First-principles data

| Crystal | System | Theory | Remark | Result |
|---|---|---|---|---|
| hydroxylated monoclinic ZrO2(-111), with 4.5 bridging OH per nm² | reaction O-[C3H9Si]* + HfCl4 → O-HfCl3* + [C3H9Si]Cl at a full inhibitor layer of (dimethylamino)trimethylsilane (bound by SiMe3(NMe2) + H* → SiC3H9* + C2H7N; 3.0 per nm²), 1.33 nm² cell, gas at 10 Pa | transition-state theory on HSE06-D3(BJ)//r2SCAN+rVV10 | not checked against measurements; from a constrained structure, not a true saddle; the top may be a constrained point on the way into the layer; with estimated vibrations | log₁₀ of the net reaction rate per surface site (s⁻¹) at 150 °C, side reactions ignored -5.3; log₁₀ of the net reaction rate per surface site (s⁻¹) at 250 °C, side reactions ignored -4.3; log₁₀ of the net reaction rate per surface site (s⁻¹) at 350 °C, side reactions ignored -3.6 |
| non-crystalline Ga-Zn oxide of metal composition Ga:Zn = 5:1 | O vacancy holding one H (charge 0; as H on metal; the missing O was bonded to 2 Ga and 1 Zn; nearest metals Ga at 1.7 Å, Ga at 1.8 Å, Zn at 2.4 Å, Ga at 2.9 Å and Ga at 3.1 Å) | DFT (r2SCAN) | not checked against measurements; a learned potential made the glass; this form is never the stable one in HSE06 | standard deviation of the full EPR spectrum due to In, Ga and H hyperfine splittings 49.9 mT; standard deviation of the full EPR spectrum due to In, Ga and H hyperfine splittings excluding the largest-contributing nucleus 21.1 mT; normalized participation ratio of the spin density (~170-atom cell) 0.044 |